Calculated properties

crystal	space group	functional	result
La$_{2}$CuTe$_{4}$ (lanthanum copper telluride)	P2$_{1}$/m	r2SCAN+rVV10	volume 30.5 A^3/atom
InSbTe$_{3}$	P2$_{1}$/m	r2SCAN+rVV10	formation energy from the elements -0.26 eV atom⁻¹